bare cubic TaN(100), distorted, etch step *NH2 + *NH → *N + NH3(g) (NH3 forming from NH2 and a neighbouring NH; once the site has reacted with 3 HCl), 1.54 nm² cell by rev-vdW-DF2//r²SCAN+rVV10 (remark: not checked against measurements; a better way to the gas may need less; a higher saddle may lie on the way; its electronic state is in doubt; other bonds change too; the ideal slab's distortion is peculiar to this cell; the initial surface may have a lower form; the reference surface relaxed to a lower form; the saddle covers only a later part of the step) → maximum energy climb along the path through desorption, from any state to a later one 1.87 eV
Mo (space group Im-3m), Os on Mo's site at the ⟨100⟩ edge dislocation, Burgers vector ⟨100⟩, line along ⟨011⟩, glide plane (011), one defect per 8.9 Å of line by DFT (PBEsol) → shortest interatomic distance to Os in the bulk crystal 2.72 Å, Löwdin charge of Os in the bulk 0.20 e
4H-carborundum, substitutional Cd impurity at the Si site, 4H polytype, charge +1, spin 3/2, on the hexagonal site of Si, about C3v symmetry, nucleus: Si with 4 C at 1.86 to 1.89 Å, 1.86 Å from the atom with the most spin, mean of 6 alike by PBEsol on HSE06 geometries → site spin magnetisation (Voronoi-cell integration) 0.014 electrons
SiO2(101) surface (α-cristobalite) bearing 4.9 OH/nm² as single silanols, reaction O-H* + Sb(NMe2)3 → O-Sb(NMe2)2* + HNMe2 (first ligand exchange), in-plane supercell area 1.63 nm² by r²SCAN+rVV10 → d(H–N) at the TS (bond formed) 1.29 Å, d(Sb–O) at the TS (bond formed) 3.60 Å, TS bond length of the O–H bond that is cleaved 1.19 Å, TS bond length of the Sb–N bond that is cleaved 2.15 Å, lower bound on the imaginary frequency of the transition state 233 1/cm
hydroxylated wurtzite ZnO(10-10), with 3.0 terminal OH, 3.0 bridging OH and 3.0 H2O per nm² of surface, surface O atom (bonded to Zn, and to Ti of the adsorbate; 0.1 Å above the adsorbate-free surface's top heavy atom) beside the adsorbed product of the step O-H* + Ti(OiPr)4 → O-Ti(OiPr)3* + iPrOH, adsorbed at an areal density of 0.75/nm² by HSE06 ΔSCF on r²SCAN+rVV10 geometries (remark: its lab check passed, but had no case like this; the product may have lower forms) → E_B(O 1s) (adsorbate-free surface E_vac = 0, calibrated to one experimental line) 534.59 eV, O 1s relative binding energy (substrate line set to zero) -0.36 eV
amorphous HfO2 with 6.7 OH per nm², then modified (added HCl: 0.8 per nm²), recoil ejection of Cl from the surface, kick along the outward normal to the Cl atom, which has 1 Cl-Hf bond to the surface and lies 1.27 Å below the highest atom, 1.19 nm² cell at 0 K, one trajectory after a recoil of 6.928 eV by r²SCAN molecular dynamics (remark: a learned potential made the glass) → force on Cl at 67.2 fs (positive back toward the surface) 0.67 eV/Å
Cu(100) (clean surface), surface Cu atom (bonded to 8 Cu, and to 2 C and Co of the adsorbate; 0.1 Å above the adsorbate-free surface's top heavy atom) beside the adsorbed product of the step CoCp(CO)2 → Co(C5H5)(CO)* + CO*, adsorbed at an areal density of 0.99/nm² by r²SCAN on r²SCAN+rVV10 geometries (remark: the product may have lower forms) → ground-state q_Bader(Cu) 0.14 e, Bader charge on core-ionised Cu, counting the hole's positive charge 0.63 e
substitutional Sb at a top-layer Sc site of the Sc-terminated ScSi(010) surface, in the c < a < b setting, Sb leaves the lattice site during relaxation by rev-vdW-DF2 (remark: this method missed its lab check on pure metals; metastable, as the impurity lies lower away from the site) → substitution energy of Sb for Sc (Sb referenced to gas-phase SbH3 minus 3/2 H2, Sc to solid Sc) 0.50 eV, E_seg (vs. equivalent site 4.8 Å deep, negative when this site is preferred) -1.28 eV